First-principles data

| crystal | symmetry | system | method | computed band gap Eg [eV] |
|---|---|---|---|---|
| Li6O2ClBr | P4/mmm, No. 123 | (001) biaxial strain, ε = -2% | HSE06@PBE | 6.1 |